DFT results

formula; space group; theory; result
Zr4GaS8; R-3m; r²SCAN+rVV10; "lightness (L*) 62; a* (CIELAB colour) 0.00; colour coordinate b* -13; CIELAB chroma C* 13"
La5PdIn4; P4/mmm; r²SCAN; "average Bader charge of La 1.21 e; average Bader charge of Pd -1.47 e; average Bader charge of In -1.14 e"
CrRaF6; C2/m; r²SCAN+U shifted to the HSE06 gap; "direct absorption onset at α = 1 μm⁻¹ 3.27 eV; computed excess of the optical onset over the energy gap 0.15 eV; direct absorption onset at α = 10 μm⁻¹ 5.01 eV; direct-transition absorption coefficient α(589 nm) 0.00 per μm; limiting efficiency of a 0.5-micrometre-thick solar cell based on the direct absorption spectrum 1.4 %"
Pd6NiFe; P4/mmm; r²SCAN; "Js 0.66 T; spin polarization ratio at the Fermi level -61 %"